Computed values

SrRuO₃/t-PbTiO₃ (P4mm)/SrRuO₃ (001) junction with RuO₂-terminated electrodes at zero bias (short circuit), 17 cation planes thick, ending in PbO, cubic perovskite SrRuO3 strained to fit the film, abrupt single-domain model, with Sr in place of all the outermost cations at its top interface, polarized toward the top interface, planes counted from the interface that the polarization points away from
functional: r2SCAN+rVV10
remark: not checked against measurements
DOS at the Fermi level in cation layer 7: 1.1e-06 per eV per cation
DOS at the Fermi level in cation layer 8: 1.1e-06 per eV per cation
DOS at the Fermi level in cation layer 9: 2.2e-06 per eV per cation
DOS at the Fermi level in cation layer 10: 8e-06 per eV per cation
DOS at the Fermi level in cation layer 11: 1.9e-05 per eV per cation
DOS at the Fermi level in cation layer 12: 0.00029 per eV per cation

ferroelectric t-BaTiO₃(001) (P4mm) between (001)-oriented silver plates with no voltage across them, 16 cation planes thick, ending in TiO2 below and BaO above, fcc Ag strained to fit the film, abrupt single-domain model, polarized toward the top interface, planes counted from the interface that the polarization points away from
functional: r2SCAN+rVV10
remark: not checked against measurements
DOS at the Fermi level in cation layer 7: 0.047 per eV per cation
DOS at the Fermi level in cation layer 8: 0.00062 per eV per cation
DOS at the Fermi level in cation layer 9: 0.049 per eV per cation
DOS at the Fermi level in cation layer 10: 0.00069 per eV per cation
DOS at the Fermi level in cation layer 11: 0.059 per eV per cation
DOS at the Fermi level in cation layer 12: 0.00081 per eV per cation

W/o-Hf₀.₅Zr₀.₅O₂/W stack in short circuit ((001)-oriented Pca2_1 film, (110)-oriented metal), 8 cation planes thick, ordered alloy, bcc W strained to fit the film, abrupt single-domain model, polarization counted from cubic fluorite, with 1/2 H added for each outermost cation at its top interface, polarized away from the top interface, planes counted from the interface that the polarization points away from
functional: r2SCAN+rVV10
remark: not checked against measurements
DOS at the Fermi level in cation layer 7: 0.0084 per eV per cation
DOS at the Fermi level in cation layer 8: 0.22 per eV per cation

a shorted capacitor of polar (Pca21) Hf0.5Zr0.5O2 (001) between Mo(110) electrodes, 8 cation planes thick, ordered alloy, bcc Mo strained to fit the film, abrupt single-domain model, polarization counted from cubic fluorite, polarized from bottom to top, with one O vacancy between cation planes 2 and 3 from the bottom, on a site that is fourfold in the bulk, one per 79 Å², neutral cell, planes counted from the interface that the polarization points away from
functional: r2SCAN+rVV10
remark: not checked against measurements
DOS at the Fermi level in cation layer 7: 0.0085 per eV per cation
DOS at the Fermi level in cation layer 8: 0.17 per eV per cation

wurtzite-type GaN(0001) layer contacted on both sides by grounded RuAl(110) electrodes, single-domain ferroelectric 8 cation planes thick, misfit taken up by straining CsCl-type RuAl, abrupt interfaces, P directed from plane 1 toward the opposite interface
functional: r2SCAN+rVV10
remark: not checked against measurements; the electrode is strained by up to 7.6%
DOS at the Fermi level in cation layer 7: 0.016 per eV per cation
DOS at the Fermi level in cation layer 8: 0.040 per eV per cation

short-circuited TiN(111)/Pca2_1-Hf₀.₅Zr₀.₅O₂(001)/TiN(111) heterostructure with each electrode terminated by its Ti plane, 8 cation planes thick, ordered alloy, at -1% biaxial strain, rock-salt TiN strained to fit the film, abrupt single-domain model, polarization counted from cubic fluorite, planes counted from the interface that the polarization points away from
functional: r2SCAN+rVV10
remark: not checked against measurements
DOS at the Fermi level in cation layer 7: 0.024 per eV per cation
DOS at the Fermi level in cation layer 8: 0.26 per eV per cation

ferroelectric t-BaTiO₃(001) (P4mm) between (001)-oriented platinum plates with no voltage across them, 17 cation planes thick, ending in BaO, at -3% biaxial strain, fcc Pt strained to fit the film, single domain, planes counted from the interface that the polarization points away from
functional: r2SCAN+rVV10
remark: not checked against measurements; an interface reacted
DOS at the Fermi level in cation layer 7: 3.4e-07 per eV per cation
DOS at the Fermi level in cation layer 8: 2.3e-06 per eV per cation
DOS at the Fermi level in cation layer 9: 2.3e-08 per eV per cation
DOS at the Fermi level in cation layer 10: 1.1e-06 per eV per cation
DOS at the Fermi level in cation layer 11: 3.4e-08 per eV per cation
DOS at the Fermi level in cation layer 12: 1.5e-05 per eV per cation

(0001)-oriented wurtzite Al₀.₆₇Sc₀.₃₃N between short-circuited aluminum-terminated IrAl(001) electrodes, 8 cation planes thick, ordered alloy with zigzag chains of the rarer cation, CsCl-type IrAl strained to fit the film, abrupt single-domain model, planes counted from the interface that the polarization points away from
functional: r2SCAN+rVV10
remark: not checked against measurements; the electrode is strained by up to 5.7%
DOS at the Fermi level in cation layer 7: 0.0047 per eV per cation
DOS at the Fermi level in cation layer 8: 0.044 per eV per cation

IrAl(110)/Pca2_1-Hf₀.₅Zr₀.₅O₂(001)/IrAl(110) heterostructure under short-circuit boundary conditions, 8 cation planes thick, ordered alloy, CsCl-type IrAl strained to fit the film, abrupt single-domain model, polarization counted from cubic fluorite, polarized from bottom to top, with one O moved from the film's outermost layer into the electrode at the bottom interface, one per 79 Å², neutral cell, planes counted from the interface that the polarization points away from
functional: r2SCAN+rVV10
remark: not checked against measurements
DOS at the Fermi level in cation layer 7: 0.0032 per eV per cation
DOS at the Fermi level in cation layer 8: 0.057 per eV per cation

LaNiO₃(001)/Pca2_1-ZrO₂(001)/LaNiO₃(001) heterostructure in short circuit with LaO electrode termination at both interfaces, 8 cation planes thick, cubic perovskite LaNiO3 strained to fit the film, abrupt single-domain model, polarization counted from cubic fluorite, planes counted from the interface that the polarization points away from
functional: r2SCAN+rVV10
remark: not checked against measurements; the electrode is strained by up to 5.7%; an electrode reconstructed
DOS at the Fermi level in cation layer 7: 4.9e-05 per eV per cation
DOS at the Fermi level in cation layer 8: 0.0014 per eV per cation

short-circuited TiB₂(0001)/GaN(0001)/TiB₂(0001) capacitor with a wurtzite film and B-terminated electrodes, single-domain ferroelectric 8 cation planes thick, misfit taken up by straining AlB₂-type TiB₂, abrupt interfaces, P directed from plane 1 toward the opposite interface
functional: r2SCAN+rVV10
remark: not checked against measurements; the electrode is strained by up to 5.2%
DOS at the Fermi level in cation layer 7: 0.0043 per eV per cation
DOS at the Fermi level in cation layer 8: 0.018 per eV per cation

shorted MIM capacitor with a wurtzite Al₀.₈₆Sc₀.₁₄N(0001) dielectric and Mo(111) electrodes, 8 cation planes thick, ordered alloy with zigzag chains of the rarer cation, bcc Mo strained to fit the film, abrupt single-domain model, planes counted from the interface that the polarization points away from
functional: r2SCAN+rVV10
remark: not checked against measurements; the electrode is strained by up to 5.8%
DOS at the Fermi level in cation layer 7: 0.0044 per eV per cation
DOS at the Fermi level in cation layer 8: 0.040 per eV per cation